First-principles data

| formula | case | functional | remark | stretched Ti-Br bond length in the TS geometry (bond breaking) [Å] | ν‡ (magnitude of the imaginary frequency, fixed slab) [cm-1] | net adsorbate charge at the transition state from Bader analysis [e] | zero-point energy contribution to the forward activation barrier [eV] |
|---|---|---|---|---|---|---|---|
| TiBr4* → TiBr3* + Br* on H-precovered, Al-terminated Al3Ti(110) (17.1 H/nm²) | 1.4 nm² cell | rev-vdW-DF2 | the layer rearranges into a higher form than its reference, and a lower one may exist; the search may have missed a lower arrangement of the layer | 3.37 | 48 | -0.64 | -0.01 |